compound  symmetry  system  theory  mean outward NN displacement Δr around the defect [Å]  maximum host-atom displacement [Å]
NiTeSe  P3m1, no. 156  point defect V_{Se}×, 27-atom simulation cell  r2SCAN+D3(BJ)  0.180  0.237
ordered SnGe₀.₅Si₁.₅N₄  C2, no. 5  point defect Ge_{Si}× (site 1 of 2), 28-atom simulation cell  DFT (PBE)  0.097  0.110